Simulation summary

At the vdW-DF2 level, the ZrPd7As2(100) surface (I4/mmm) (4.0 Å film) (remark: doubtful: it includes the strain energy of another functional's geometry) shows an E_surf of 0.9 J/m². At the r2SCAN+SOC level, the (11-20) surface of Zr3TaC2N2 (R-3m) (6.4 Å film) (remark: doubtful: it includes the strain energy of another functional's geometry) shows an E_surf of 3.2 J/m². At the r2SCAN+rVV10 level, the (10-10) surface of Ni2Cu7 (P-31m) (15.0 Å film) shows an E_surf of 2.4 J/m². At the DFT-r2SCAN level, the NaFeO6I(11-20) surface (P312) (10.0 Å film) shows an E_surf of 1.1 J/m². At the DFT-HSE06 level, the LiSrZnF6(11-20) surface (P312) (5.1 Å film) (remark: doubtful: it includes the strain energy of another functional's geometry) shows an E_surf of 0.3 J/m². At the SevenNet-0 (machine-learned potential) level, the Ti3MoCu2(110) surface (P4/mmm) (8.9 Å film) shows an E_surf of 1.6 J/m². At the BEEF-vdW level, the Cd3Hg2SeTe4(11-20) surface (R3m) (6.8 Å film) (remark: doubtful: it includes the strain energy of another functional's geometry) shows an E_surf of 0.2 J/m². At the DFT-HSE06 level, the MgNi4Ga3(10-10) surface (R-3m) (5.9 Å film) (remark: doubtful: it includes the strain energy of another functional's geometry) shows an E_surf of 1.6 J/m². At the DFT-r2SCAN level, the Sr3BiS4(100) surface (I4/mmm) (12.0 Å film) shows an E_surf of 0.3 J/m². At the r2SCAN+D3(BJ)-ATM level, the (11-20) surface of SrZn2F6 (P-31m) (8.0 Å film) shows an E_surf of 0.7 J/m². At the MACE-MPA-0 (machine-learned potential) level, the NbW5Mo4(101) surface (P4/mmm) (12.4 Å film) shows an E_surf of 3.5 J/m². At the r2SCAN+D3(BJ) level, the (010) surface of LiMgCl2Br (P21/m) (5.6 Å film) shows an E_surf of 0.4 J/m². At the rev-vdW-DF2 level, the RuCo2Ag(11-20) surface (P3m1) (7.9 Å film) (remark: doubtful: it includes the strain energy of another functional's geometry) shows an E_surf of 2.1 J/m². At the DFT-HSE06 level, the HfRhGe(10-10) surface (P-62m) (11.3 Å film) (remark: doubtful: it includes the strain energy of another functional's geometry) shows an E_surf of 2.5 J/m². At the BEEF-vdW level, the Ti2ZnAl3(10-10) surface (P63/mmc) (13.3 Å film) (remark: doubtful: it includes the strain energy of another functional's geometry) shows an E_surf of 1.7 J/m². At the HSE03 level, the V9Cu(010) surface (Cmmm) (4.0 Å film) (remark: doubtful: it includes the strain energy of another functional's geometry) shows an E_surf of 2.5 J/m². At the DFT-PBEsol level, the ZrMoSi(010) surface (Pnma) (5.2 Å film) shows an E_surf of 2.8 J/m². According to DFT-r2SCAN, the Mn2ZrGe2(100) surface (I4/mmm) (5.6 Å film) has an E_surf of 1.7 J/m². At the DFT-r2SCAN level, the (10-10) surface plane of lead selenide (PbSe) (P63/mmc) (14.6 Å film) shows an E_surf of 0.3 J/m². According to DFT-PBEsol, the RhCoPt2(11-20) surface (R-3m) (9.4 Å film) has an E_surf of 2.5 J/m². According to DFT-HSE06, the (101) surface of LaPd4Sn2 (I4/mcm) (14.6 Å film) (remark: doubtful: it includes the strain energy of another functional's geometry) has an E_surf of 1.2 J/m². According to PET-OMat-S (machine-learned potential), the α-NaHg(001) surface (7.7 Å film) has an E_surf of 0.2 J/m². At the DFT-r2SCAN level, the Pd3Cu2In(010) surface (Cmmm) (6.2 Å film) shows an E_surf of 1.3 J/m². At the PET-OMat-S (machine-learned potential) level, the KNa2P(010) surface (Pmmn) (12.8 Å film) shows an E_surf of 0.3 J/m². According to DFT-PBEsol, the Ag2Cu5(100) surface (I4/mmm) (6.9 Å film) has an E_surf of 1.6 J/m². According to HSE12, the Tl2ZrBr6(110) surface (C2/m) (11.9 Å film) (remark: doubtful: it includes the strain energy of another functional's geometry) has an E_surf of 0.0 J/m². According to MEAM (force field), the MnCo5(110) surface (P4/mmm) (5.2 Å film) has an E_surf of 2.0 J/m². According to r2SCAN+rVV10, the CoSn4(100) surface (P4/nbm) (12.4 Å film) (remark: doubtful: it includes the strain energy of another functional's geometry) has an E_surf of 1.0 J/m². At the DFT-r2SCAN level, the BaAuZnIn(11-20) surface (R3m) (4.5 Å film) shows an E_surf of 0.6 J/m². According to vdW-DF-C09, the VWAl(11-20) surface (P3m1) (6.5 Å film) (remark: doubtful: it includes the strain energy of another functional's geometry) has an E_surf of 3.0 J/m². According to DFT-PBEsol, the MgSc3Pd2(110) surface (P4/mmm) (7.1 Å film) has an E_surf of 1.3 J/m². According to DFT (LDA), the V2WFe(110) surface (Fm-3m) (6.2 Å film) (remark: doubtful: it includes the strain energy of another functional's geometry) has an E_surf of 3.6 J/m².